Simulation summary

CsPbBr2Cl (space group P4/mmm), -1.6% biaxial strain in the (100) plane | WC | hole effective mass (harmonic mean over directions): 0.135 m0 | strain energy: 4.221 meV per atom | average in-plane normal stress (+ tensile, − compressive): -1.135 GPa
SrSnS<sub>3</sub> (strontium tin sulfide) (space group R3m) | DFT-LDA | hole effective mass (harmonic mean over directions): 1.265 m0
In<sub>6</sub>P<sub>5</sub>As (space group Cm), ε_[001] = -1%, uniaxial | DFT (PBEsol) | hole effective mass (harmonic mean over directions): 0.087 m0 | strain energy: 0.798 meV per atom | applied uniaxial stress (σ > 0 for tension): -0.859 GPa
SnPbZr<sub>2</sub>O<sub>6</sub> (tin lead zirconium oxide) (space group Pmm2) | r2SCAN meta-GGA | hole effective mass (harmonic mean over directions): 0.605 m0
Mg<sub>4</sub>GeSiO<sub>8</sub> (space group P3m1), ε_[0001] = +0.8%, uniaxial | DFT (PBEsol) | hole effective mass (harmonic mean over directions): 3.680 m0 | strain energy: 0.593 meV per atom | applied uniaxial stress (σ > 0 for tension): 2.403 GPa
elpasolite Cs<sub>2</sub>NaLaCl<sub>6</sub> (space group Fm-3m) | r2SCAN meta-GGA (remark: doubtful) | hole effective mass (harmonic mean over directions): 2.123 m0
ScInAlN<sub>3</sub> (scandium indium aluminum nitride) (space group Imm2) | DFT (PBE) | hole effective mass (harmonic mean over directions): 0.484 m0
AlNO4 (space group P3121) | DFT (PBE) (remark: doubtful) | hole effective mass (harmonic mean over directions): 6.400 m0